Simulation summary

- Ti4HgCdZn2B7 (P-3m1): r2SCAN meta-GGA formation energy -0.77 eV/atom
- tetragonal Rh₄CoGe₂ (P4/mmm): r2SCAN meta-GGA volume 14.2 A^3/atom
- ramsdellite titanium dioxide (Pnma): HSE06 hybrid DFT calculated Eg (direct) 4.28 eV, density ρ 3.89 g/cm^3, formation energy with respect to competing phases 62 meV per atom; vs expt.: density 3.87 g/cm³ (TiO2-R (ramsdellite)); TiO2 (anatase, I41/amd): smallest direct gap 3.5 eV
- Zn2NiRe2TeO14 (P-31c): r2SCAN+rVV10 formation energy -1.49 eV/atom
- orthorhombic HgCu₂GeTe₂S₂ (Fmm2): HSE06 hybrid DFT calculated Eg (direct) 0.55 eV, calculated electronic band gap Eg with SOC included 0.37 eV
- monoclinic W₄IrMg₃O₁₆ (P2/c): r2SCAN+U density ρ 7.94 g/cm^3
- GSAG (Al₃Sc₂Gd₃O₁₂): r2SCAN+rVV10 density ρ 5.82 g/cm^3, formation energy with respect to competing phases 2 meV per atom, E_coh 7.05 eV/atom; vs expt.: density 5.822 g/cm³ (single crystal)
- Mg10(CN2)9BrCl (P3m1): r2SCAN+rVV10 volume 11.7 A^3/atom
- tetragonal Sn₂YLuBaSe (I4̄m2): r2SCAN+rVV10 volume 29.1 A^3/atom
- monoclinic Ir₂Rh₂Si₃As (Pc): r2SCAN meta-GGA net magnetic moment μ 0.00 Bohr magnetons per atom
- BaSi2 (P6/mmm), face: (0 0 1): r2SCAN+rVV10 area-averaged γ of the equilibrium crystal shape (ECS) 0.54 J m⁻², surface area fraction of the dominant form on the equilibrium crystal shape 54 %, equilibrium crystal shape (ECS) flatness 1, elongation of the Wulff shape 1.4, Wulff shape sphericity Ψ 0.92, formation energy E_f of 5 nm NPs -0.317 eV/atom
- La2SbN (C2/c), (010) surface: r2SCAN+rVV10 valence band maximum below the vacuum level 3.80 eV